Simulation summary

Q: What does optB86b-vdW on r²SCAN geometries give for neutral Va_Mo in trimolybdenum silicide (Pm-3n, #223) (remark: not checked against measurements)?
A: The formation energy (against bulk Mo) is 2.16 eV.

Q: What does hybrid DFT (HSE06) give for an O vacancy near the interface of amorphous Al2O3 on bixbyite In2O3(001) (4.0 Å into the amorphous Al2O3 from interface 1, at a site bonded to 3 Al, Fermi level at the VBM of bixbyite In2O3, against O2 molecules) (remark: one site in one model; not checked against measurements)?
A: The formation energy (charge +1) is 2.69 eV and the formation energy (charge 0) is 5.74 eV.

Task: estimate the RPBE//rev-vdW-DF2 result for SiHSiH on the (100) surface of rhodium (remark: the same calculation in rev-vdW-DF2 missed its lab check; an adsorbate has partly split).
Answer: formation energy (against SiH4(g) and H2(g)) -4.19 eV

Q: What does r²SCAN+rVV10//rev-vdW-DF2 give for CH3CHCH2N(CH3)CH3 on θ-CuAl2(101), Al/Cu termination (remark: the same calculation in rev-vdW-DF2 missed its lab check)?
A: The formation energy (against CH4(g), NH3(g) and H2(g)) is 3.74 eV.

Task: estimate the RPBE//rev-vdW-DF2 result for CHC(O)CCHO adsorbed on Ir(100) (remark: the same calculation in rev-vdW-DF2 missed its lab check).
Answer: formation energy (against CH4(g), H2O(g) and H2(g)) 5.89 eV

Q: What does rev-vdW-DF2 give for ZrHBr3 adsorbed on Al-terminated D023-ZrAl3(110) (remark: this method missed its lab check)?
A: The formation energy (against Zr(s), HBr(g) and H2(g)) is -6.61 eV.

Task: estimate the RPBE//rev-vdW-DF2 result for Cu(P(CH3)3)Cp adsorbed on Al/Cu-terminated η2-CuAl(001) (axes b < c < a) (remark: the same calculation in rev-vdW-DF2 missed its lab check).
Answer: formation energy (against Cu(P(CH3)3)Cp(g)) -0.37 eV and formation energy (against Cu(s), CH4(g), PH3(g) and H2(g)) 8.22 eV

Task: estimate the optB88-vdW//rev-vdW-DF2 result for Al(C2H5)F adspecies on the Al termination of Ni2Al3(10-11) (remark: the same calculation in rev-vdW-DF2 missed its lab check).
Answer: formation energy (against Al(s), CH4(g), HF(g) and H2(g)) -1.38 eV

Q: What does HISS give for an O vacancy in the near-interface region of SiO2 on polar-face Al0.25Ga0.75N (1.0 Å into the amorphous SiO2 from interface 1, the metal face, (0001), of Al0.25Ga0.75N against SiO2, at a site bonded to 1 Al + 1 Si, Fermi level at the VBM of Al0.25Ga0.75N, against O2 molecules) (remark: one site in one model; includes a wider rearrangement of the stack; not checked against measurements)?
A: The formation energy (charge +2) is 0.62 eV.

Q: What does DFT (r2SCAN) give for interstitial O near the interface of amorphous HfO2 on amorphous Al2O3 (1.8 Å into the amorphous HfO2 from interface 1, bonded to 2 Al + 1 O at charge +2, bonded to 4 Al at charge -2, Fermi level at the VBM of amorphous HfO2, against O2 molecules) (remark: one site in one model; its depth differs with its charge; not checked against measurements)?
A: The formation energy (charge +1) is 0.94 eV.

Task: estimate the rev-vdW-DF2 result for CH3CH2CH2CH adsorbed on Mo/Si-terminated tetragonal MoSi2(110) (remark: this method missed its lab check).
Answer: formation energy (against CH4(g) and H2(g)) 2.10 eV

Q: What does rev-vdW-DF2 give for CHOH adsorbed on Ru(0001) precovered with 0.6 cymene per nm² (1.59 nm² cell, cymene: p-cymene) (remark: this method missed its lab check on clean surfaces; an adsorbed state may be short-lived)?
A: The formation energy (against CH4(g), H2O(g) and H2(g)) is 1.29 eV.

Q: What does HSE06 (relaxed in HSE06) give for V_O in amorphous In-Sn-Zn-O (In:Sn:Zn = 1:1:1 at. ratio) (mean over sites, Fermi level at the conduction band minimum, against ½O2) (remark: a learned potential made the glass; not checked against measurements)?
A: The formation energy (charge +2) is 2.51 eV.

Task: estimate the r²SCAN+rVV10//rev-vdW-DF2 result for cyclo[C(CHCH2)CHCHCHCH] adsorbed on Ni/Si-terminated NiSi(010) (axes b < a < c) (remark: the same calculation in rev-vdW-DF2 missed its lab check).
Answer: formation energy (against CH4(g) and H2(g)) 6.22 eV

Q: What does HISS give for interstitial Si near the interface of Si4O5N2 on Si(001) (4.4 Å into the amorphous Si4O5N2 from interface 1, bonded to 1 N + 1 O at charge +2, bonded to 1 H + 1 N + 1 O + 1 Si at charge 0, Fermi level at the VBM of Si, against Si) (remark: one site in one model; not checked against measurements)?
A: The formation energy (charge +2) is 3.40 eV and the formation energy (charge +1) is 2.82 eV.

Task: estimate the optB88-vdW//rev-vdW-DF2 result for AlH(CH3) adsorbed on Al-terminated γ-TiAl(110) precovered with 17.5 Al per nm² (1.37 nm² cell) (remark: the same calculation in rev-vdW-DF2 missed its lab check on clean surfaces).
Answer: formation energy (against Al(s) and CH4(g)) 0.09 eV and change in adsorption energy from the clean surface (positive if weaker) 0.49 eV

Q: What does HISS give for near-interface Ga_Al in an a-Al2O3/a-InGaZn4O7 stack (5.1 Å into the amorphous Al2O3 from interface 2, at a site bonded to 5 O, Fermi level at the VBM of amorphous InGaZn4O7, against α-Ga and fcc Al) (remark: one site in one model; a hybrid's energy for a metal is a doubtful reference; not checked against measurements)?
A: The formation energy (charge 0) is 3.08 eV.

Q: What does RPBE//rev-vdW-DF2 give for PH2 adspecies on the Al termination of NiAl(100) (remark: the same calculation in rev-vdW-DF2 missed its lab check)?
A: The formation energy (against PH3(g) and H2(g)) is -1.19 eV.

Task: estimate the hybrid DFT (HSE06) result for a-In-Ga-Zn-O (In:Ga:Zn = 4:1:1) containing an O_i defect (at a site where it rests at charge 0 as a peroxide ion, with O bonded to Ga at 1.94 Å, Zn at 2.11 Å, In at 2.47 Å, and O bonded to In at 2.25 Å, In at 2.29 Å, Fermi level at the conduction band minimum, against ½O2) (remark: a learned potential made the glass; not checked against measurements, and a related check on crystals missed; a single hole may be bound too weakly; one site in one model).
Answer: formation energy (charge -1) 0.23 eV

Q: What does r²SCAN+rVV10//rev-vdW-DF2 give for Ti(N(CH3)2)3 adsorbed at the Si/Ti termination of Ti5Si3(0001) (remark: the same calculation in rev-vdW-DF2 missed its lab check; run without spin, with rev-vdW-DF2's change with spin added; the program warned about an electronic state)?
A: The formation energy (against Ti(s), CH4(g), NH3(g) and H2(g)) is 1.52 eV.

Q: What does DFT (r2SCAN) give for interstitial H near the interface of Si3N4 on GaN(1-100) (2.2 Å into the GaN from interface 2, bonded to 1 N at charge +1, bonded to 3 Ga at charge -1, Fermi level at the VBM of GaN, against H2 molecules) (remark: one site in one model; not checked against measurements)?
A: The formation energy (charge -1) is 4.14 eV.

Task: estimate the optB88-vdW//rev-vdW-DF2 result for SiH2 adsorbed on CsCl-type RuSi(110), Ru/Si termination, Si precoverage 14.4 nm⁻² (0.97 nm² cell) (remark: the same calculation in rev-vdW-DF2 missed its lab check on clean surfaces; the surface itself rearranges).
Answer: formation energy (against SiH4(g) and H2(g)) -0.35 eV and change in adsorption energy from the clean surface (positive if weaker) 0.37 eV

Q: What does r²SCAN+rVV10//rev-vdW-DF2 give for SiHCl2 adsorbed on Si-terminated IrSi(011) (axes b < a < c) precovered with 5.1 F per nm² (1.57 nm² cell) (remark: the same calculation in rev-vdW-DF2 missed its lab check on clean surfaces)?
A: The formation energy (against HCl(g), SiH4(g) and H2(g)) is -3.25 eV.

Task: estimate the hybrid DFT (HSE06) result for a near-interface H interstitial at coherently strained Al0.5Ga0.5N on GaN(0001) (5.3 Å into the GaN from interface 1, the Ga face, (0001), of GaN against Al0.5Ga0.5N, bonded to 1 N at charge +1, bonded to 3 Ga at charge -1, Fermi level at the VBM of GaN, against H2 molecules) (remark: one site in one model; its depth differs with its charge; not checked against measurements).
Answer: formation energy (charge +1) -0.77 eV

Q: What does hybrid DFT (HSE06) give for nitrogen substituting for oxygen in amorphous gallium zinc oxide with Ga:Zn = 1:1 (mean over sites, Fermi level at the conduction band minimum, against ½N2 and ½O2) (remark: a learned potential made the glass; not checked against measurements, and a related check on crystals missed; a single hole may be bound too weakly)?
A: The formation energy (charge 0) is 4.62 eV.

Task: estimate the hybrid DFT (HSE06) result for interstitial O in amorphous InGaZnO4 (cooled at 270 K/ps) (at a site where it rests at charge 0 as a peroxide ion, with O bonded to Zn at 2.01 Å, Zn at 2.05 Å, In at 2.34 Å, and O bonded to Zn at 2.06 Å, Ga at 2.14 Å, Fermi level at the conduction band minimum, against ½O2) (remark: a learned potential made the glass; not checked against measurements, and a related check on crystals missed; one site in one model; includes a lasting rearrangement of the glass).
Answer: formation energy (charge 0) 0.86 eV

Task: estimate the optB88-vdW//rev-vdW-DF2 result for Zr(cyclo[CCHCHCHCH])Cl3 adsorbed on Si-terminated ZrSi2(021) (axes c < a < b) (remark: the same calculation in rev-vdW-DF2 missed its lab check).
Answer: formation energy (against Zr(s), CH4(g), HCl(g) and H2(g)) -1.15 eV

Task: estimate the HISS result for Mg on Hf's site near the interface of monoclinic HfO2(001) on amorphous SiO2 (1.2 Å into the monoclinic HfO2 from interface 2, at a site bonded to 7 O, Fermi level at the VBM of monoclinic HfO2, against hcp Mg and hcp Hf) (remark: one site in one model; a hybrid's energy for a metal is a doubtful reference; not checked against measurements).
Answer: formation energy (charge +2) 3.85 eV, formation energy (charge +1) 5.91 eV, formation energy (charge 0) 7.70 eV, formation energy (charge -1) 9.96 eV and formation energy (charge -2) 12.31 eV

Q: What does rev-vdW-DF2 give for C2H5 adsorbed on Al-terminated Al3Ta(110) precovered with 4.3 C2H5 per nm² (1.4 nm² cell) (remark: this method missed its lab check on clean surfaces)?
A: The formation energy (against CH4(g) and H2(g)) is 1.41 eV and the change in adsorption energy from the clean surface (positive if weaker) is 0.41 eV.

Q: What does RPBE//rev-vdW-DF2 give for CH3N(CH2)CH2CH2N on the mixed cobalt/silicon-terminated CoSi2 (110) surface (remark: the same calculation in rev-vdW-DF2 missed its lab check)?
A: The formation energy (against CH4(g), NH3(g) and H2(g)) is 5.05 eV.

Q: What does HISS give for a Ge vacancy near the interface of GeO2 on Ge(001) (3.5 Å into the Ge from interface 1, at a site bonded to 4 Ge, Fermi level at the VBM of Ge, against Ge) (remark: one site in one model; a nearby site is lower; a lower state of another sort isn't counted; not converged with the cell's size; not checked against measurements)?
A: The formation energy (charge 0) is 3.96 eV and the formation energy (charge -1) is 3.94 eV.

Task: estimate the HISS result for oxygen interstitial near the heterointerface of an amorphous Al2O3 film on amorphous SiO2 (2.0 Å into the amorphous Al2O3 from interface 1, bonded to 3 Al at charge +2, bonded to 4 Al at charge -2, Fermi level at the VBM of amorphous Al2O3, against O2 molecules) (remark: one site in one model; includes a wider rearrangement of the stack; not converged with the cell's size; an unsure charge correction; not checked against measurements).
Answer: formation energy (charge -2) 4.60 eV